orthorhombic CoFeNiPt in Pmmm was studied in PBE, where its V/N equals 12.4 Å³ per atom.
orthorhombic Co$_2$NiPt$_3$ in Cmmm was studied in PET-OMat-S (machine-learned potential), where its E$_f$ equals -0.10 eV/atom.
orthorhombic Al$_5$As$_2$P$_3$ in Imm2 was studied in PBEsol, where its D$_{calc}$ equals 2.934 g/cm³, its avg. NN distance r$_{NN}$ equals 2.384 Å, its a equals 3.927 Å, its b-axis length equals 19.63 Å, its lattice constant c equals 5.544 Å and its average distance from the Al site to its 4 nearest neighbors equals 2.404 Å.
Within PBEsol, hexagonal B$_4$Ir$_5$ in P6$_3$/mmc ((0001)-plane biaxial strain: +3%, cell clamped out of plane) is found to have a density of states within about 0.4 eV of the Fermi energy of 0.435 states/eV per atom and a half-trace of the in-plane stress tensor (compression negative) of 19.17 GPa.
Pb in Im-3m was studied in PBE, where its density of states within about 0.2 eV of the Fermi energy equals 0.614 states/eV per atom and its mean carrier speed at the Fermi energy equals 12.57 10⁵ m/s.
Within r2SCAN, orthorhombic AsB$_4$P$_2$Sb in Pmm2 (-1% uniaxial strain parallel to [001]) is found to have an E$_{strained}$ − E$_{unstrained}$ of 1.187 meV per atom and a uniaxial stress σ (positive in tension) of -2.687 GPa.
orthorhombic Al$_6$CoRh$_3$Ru$_2$ in Pmmm (-1% uniaxial strain parallel to [001]) was studied in PBE, where its longest Rh–neighbour distance in the first coordination sphere equals 3.008 Å and its ⟨ε$_⊥$⟩ equals 0.261 %.
Within r²SCAN+rVV10, orthorhombic HfN$_8$W$_7$ in Cmmm (in the HfNb$_7$N$_8$ lattice) is found to have a density of states within about 0.4 eV of the Fermi energy of 0.482 states/eV per atom.